Simulation summary

the gas-phase dissociative electron attachment e⁻ + Ge(iPr)Cl3 → GeCl3⁻ + iPr was studied in r²SCAN-D4//ωB97X-D3(BJ) (remark: not checked against measurements), where its Eth (thermochemical, 0 K) equals -0.89 eV. Within B2GP-PLYP-D3(BJ)//ωB97X-D3(BJ), the gas-phase dissociative ionization e⁻ + InMe2 → InMe + CH3⁺ + 2 e⁻ (remark: not checked against measurements) is found to have an Eth (thermochemical, 0 K) of 10.78 eV.